{"compound": "β-Si3N4(0001) covered with NH2 (6.0 nm⁻²) and NH (6.0 nm⁻²)", "system": "band of the symmetric N-H stretch of weakly hydrogen-bonded NH2 bonded to Si (9 modes per cell), 1.5 nm² surface cell", "method": "r2SCAN+rVV10", "remark": "such values missed their lab check in r2SCAN+rVV10; rough for a hydrogen-bonded group", "anharmonic frequency (Morse estimate) [cm-1]": 3340}
{"compound": "α-cristobalite SiO2(101) with a single-silanol density of 4.9 nm⁻²", "system": "band of the O-H stretch of weakly hydrogen-bonded OH bonded to Si (the higher in wavenumber of 2 such; one mode per cell) at the reacting site before the step O-MoCl4* + H2O → O-MoCl3(OH)* + HCl (earlier: MoCl5 binds at O-H and loses Cl as HCl), 1.6 nm² surface cell", "method": "r2SCAN+rVV10", "remark": "such values missed their lab check in r2SCAN+rVV10; rough for a hydrogen-bonded group", "anharmonic frequency (Morse estimate) [cm-1]": 3497}